Computed values

Task: estimate the LDA result for Ta₆CN₂ (P312) (+1.2% uniaxial strain along [0001]).
Answer: mean density of states in a window of roughly ±0.2 eV centred on E_F 0.293 states/eV per atom, energy relative to the unstrained structure 2.316 meV per atom and longitudinal stress in uniaxial tension (+) or compression (−) 4.769 GPa

Task: estimate the PBEsol result for SnPbGa₂P₂As₂ (Cm).
Answer: formation energy -0.04 eV atom⁻¹

Task: estimate the PBEsol result for BeHfSi (P63/mmc) (remark: without LO-TO splitting).
Answer: highest Γ-point phonon frequency 692 cm^-1

Task: estimate the Stillinger-Weber (force field) result for HgCd₃S₃Se (P3m1) (remark: without LO-TO splitting).
Answer: highest Γ-point phonon frequency 368 cm^-1

Q: What does PBE give for Zr₄Co₇Ge₆ (Im3̄m) (+3.6% biaxial strain in the (111) plane, other dimensions held)?
A: The avg. NN distance r_NN is 2.552 angstrom, the minimum first-shell coordination distance d_min of Co is 2.453 angstrom and the maximum first-shell Co–neighbour separation r_max is 2.595 angstrom.

Task: estimate the HSE06@PBE result for Na₃TaSe₄ (I4̄3m).
Answer: computed min. direct gap 2.578 eV

Task: estimate the PBE result for Ge3Si5C4 (Pm).
Answer: mean density of states in a window of roughly ±0.4 eV centred on E_F 0.180 states/eV per atom

Task: estimate the SevenNet-l3i5 (machine-learned potential) result for CoZn5O6 (P3m1).
Answer: V/N 12.4 Å^3/atom

Task: estimate the SevenNet-l3i5 (machine-learned potential) result for ordered Hf₀.₂₅Zr₀.₇₅O₂ (Cmmm).
Answer: V/N 11.3 Å^3/atom

Q: What does PBE give for Ga2PSb (P3m1) (on the lattice of In2PSb)?
A: The softest optical mode frequency at q = 0 (negative if unstable) is 57.62 cm^-1.

Experiment gives unstrained PbS (rock salt) a band gap of 0.4 eV (end member of PbS-SrS alloy series).
Q: What does LDA give for lead(II) sulfide (Fm3̄m) (on the lattice of BaS)?
A: The computed VBM–CBM gap is 0.82 eV.

Q: What does MACE-MPA-0 (machine-learned potential) give for ordered W₀.₅Mo₀.₅N (P3̄m1) (+1% biaxial strain in the (0001) plane, other dimensions held)?
A: The energy relative to the unstrained structure is 6.312 meV per atom and the average in-plane stress (σ_xx + σ_yy)/2 (tensile > 0) is 9.779 GPa.